First-principles data

compound & space group & system & functional & bulk modulus [GPa] \\
\hline
hexagonal ZnRbAs & P63/mmc, No. 194 & - & DFT (r2SCAN) & 36 \\
orthorhombic GaAlTiCd & Pmm2, No. 25 & 2/2 superlattice & DFT (PBEsol) & 106 \\